* hydroxylated monoclinic ZrO2(-111), with 2.3 terminal OH, 2.3 bridging OH and 2.3 H2O per nm², Zn atom (in C2H5Zn; bonded to C, and to 3 O of the surface) of the adsorbed product of the step O-H* + ZnEt2 → O-ZnEt* + C2H6, coverage 0.75 per nm²: r2SCAN+rVV10 (remark: the product may have lower forms) d(Zn–C) 1.96 angstrom, minimum Zn–O bond distance to the substrate 1.97 angstrom, longest Zn–O(surf) bond length 2.26 angstrom, vertical position with respect to the top non-H surface atom prior to adsorption 0.3 angstrom